First-principles data

HSE12s run on monoclinic Mg2PRu2 (C2/m), neutral oxygen interstitial (O_i), calculated in a cell of 30 atoms finished: D(E) averaged from about 0.4 eV below to about 0.4 eV above E_F = 0.298 states/eV per atom
HSEsol run on monoclinic As4CrMo (Cm) finished: D(E) averaged from about 0.4 eV below to about 0.4 eV above E_F = 0.169 states/eV per atom
PBEsol run on tetragonal Ge2Hf2V (P4/mbm) finished: D(E) averaged from about 0.4 eV below to about 0.4 eV above E_F = 0.624 states/eV per atom, modulus of rigidity (Hill average) = 99.21 GPa, Young's modulus (Voigt–Reuss–Hill average) = 246.2 GPa, c11 = 268.7 GPa, c12 = 109.4 GPa, c13 = 106.0 GPa
BEEF-vdW run on Sr2Pd4Sn3As (P-4m2), Au substituting for Pd (site 3 of 3), 1 in 16 finished: D(E) averaged from about 0.4 eV below to about 0.4 eV above E_F = 0.486 states/eV per atom
r2SCAN run on tetragonal CoMnNi2 (P4/mmm), substitutional titanium on the manganese site (Ti_Mn), substitution level 1/8 (remark: doubtful) finished: D(E) averaged from about 0.4 eV below to about 0.4 eV above E_F = 0.632 states/eV per atom, spin polarization ratio near the Fermi energy = -44.60 %, cell spin magnetic moment = 49.1 μB, largest single-site spin moment (m_max) = 3.627 μB
r2SCAN run on cubic Ag3CrSe4 (P-43m), substitutional cadmium on the silver site (Cd_Ag), 8.33% Cd doping finished: D(E) averaged from about 0.4 eV below to about 0.4 eV above E_F = 0.490 states/eV per atom, spin polarization ratio near the Fermi energy = 36.45 %, cell spin magnetic moment = 5.672 μB, largest single-site spin moment (m_max) = 2.251 μB
HSE06 run on Zr4Bi3 (I-43d), neutral Bi vacancy, 28-atom cell finished: D(E) averaged from about 0.4 eV below to about 0.4 eV above E_F = 0.585 states/eV per atom
PBEsol run on WC-type ruthenium monoboride finished: D(E) averaged from about 0.4 eV below to about 0.4 eV above E_F = 0.296 states/eV per atom